Computed values

r2SCAN predicts that tetragonal Nb2 Sn1 in I4/mmm has a density of 8.81 g/cc, an energy relative to the most stable decomposition products of 16 meV per atom, an atomization energy per atom of 5.57 eV per atom and a N(EF) of 0.42 per eV per atom.
r2SCAN predicts that orthorhombic Ca3 N1 Ni1 in Cmcm has an E_f of -0.37 eV per atom.
r2SCAN gives orthorhombic B3 Ni1 W3 in Cmcm a density of 14.85 g/cc, an energy relative to the most stable decomposition products of -8 meV per atom, an atomization energy per atom of 7.17 eV per atom and a N(EF) of 0.28 per eV per atom.
r2SCAN predicts that CaAlSn in P-6m2 has a volume per atom of 26.4 A^3/atom.